Computed values

rev-vdW-DF2 gives a neutral vacancy on the hafnium sublattice (V_Hf) in rocksalt hafnium nitride [No. 225] (32-site supercell, μ_N at the N-rich limit) (remark: doubtful: it includes the strain energy of another functional's geometry) a formation energy of -1.78 eV.